DFT results

With r2SCAN, we obtain for a (100)-oriented surface of cubic MgTaOs2 (Fm-3m, No. 225) an E_surf of 2.9 J m-2.
With r2SCAN, we obtain for a (105)-oriented surface of tetragonal Fe5Al4Si (P4/mmm, No. 123) an E_surf of 1.6 J m-2.
With r2SCAN+rVV10, we obtain for a (001)-oriented surface of tetragonal AgHg2AlSe4 (I-42m, No. 121) an E_surf of 0.2 J m-2.
With r2SCAN+rVV10, we obtain for a (21-30)-oriented surface of hexagonal Y3GeN2 (P63/mmc, No. 194) an E_surf of 1.5 J m-2.